Simulation summary

Formula  Symmetry  Case  Functional  Remark  Result
magnesium tin oxide (Mg3Sn5O8)  #35  nanosheet, 2 layers  HSE06+D3  -  energy of cleavage 0.3 J/m^2
magnesium silicide  #62  (010)-oriented surface, 10.4 Å film  PET-OMat-S (machine-learned potential)  -  specific surface energy 0.9 J/m^2
W3VCN3  #156  (11-20)-oriented surface, 4.3 Å film  r²SCAN  -  mean distance to the closest neighbouring atom 2.039 angstrom; z_max − z_min of the slab's atomic positions 2.687 angstrom; min. internuclear distance 1.955 angstrom
strontium copper germanide (SrCuGe)  #194  (11-20)-oriented surface, 6.2 Å film  r²SCAN  -  WF 3.2 eV
Bi3SbSe6  #11  (010)-oriented surface, 8.2 Å film  HSE12s  -  electron affinity χ 3.8 eV
SrMg5Se5S  Cm  -  SCAN+rVV10  -  electron effective mass m* 0.40 m0
wolframite-type gallium tantalate  #13  -  r2SCAN+rVV10  -  enthalpy of formation -2.7 eV per atom
silver aluminum telluride (Ag2AlTe3)  #9  (010)-oriented surface, 13.3 Å film  HSE  doubtful: it includes the strain energy of another functional's geometry  specific surface energy 0.3 J/m^2
bcc sodium  -  substitutional Zr (Zr_Na), 1 in 32  GGA-PBEsol  doubtful  ΔE_sub 3.3 eV
Au-Ag compound Au2Ag  #141  neutral Ag-on-Au antisite defect (Ag_Au) (next to 4 Ag and 8 Au), 24-atom cell, Au-rich  HSE  doubtful: it includes the strain energy of another functional's geometry  defect formation energy 0.1 eV
Mg-Sc-Ag compound MgSc4Ag  #123  (101)-oriented surface, 12.6 Å film  PET-OMat-S (machine-learned potential)  -  specific surface energy 1.2 J/m^2
Ni5GaSe2  -  neutral Se-on-Ga antisite in a sheet, 32-atom cell, from the pure elements  r2SCAN+rVV10  doubtful: it includes the strain energy of another functional's geometry  defect formation energy 2.1 eV
HgTl2GeBr6  #146  Tl-site Pt (Pt_Tl) (site 1 of 2), 1 in 6  DD-RSH-CAM  doubtful  computed largest energy gap near the Fermi level 1.519 eV
manganese aluminum silicide (MnAlSi)  #129  (100)-oriented surface, 9.5 Å film  MS-B86bl  -  density of states within about 0.2 eV of the Fermi energy 0.456 states/eV per atom; spin polarization near the Fermi level -3.29 %; largest atomic spin magnetic moment 2.839 Bohr magnetons
Fe4Ca4P4CN3  #107  -  PET-OMat-S (machine-learned potential)  -  speed of sound (shear waves, polycrystal) 4.379 km s⁻¹; elastic Debye temperature θ_D 602.9 K
chromium gallium carbide (Cr3GaC2)  #194  neutral Ga-on-Cr antisite defect (Ga_Cr) (6-fold site), 48-atom cell  r2SCAN+rVV10  -  density of states within about 0.4 eV of the Fermi energy 0.458 states/eV per atom; spin polarization near the Fermi level 48.57 %; net spin magnetisation per cell 40.41 Bohr magnetons; largest atomic spin magnetic moment 1.998 Bohr magnetons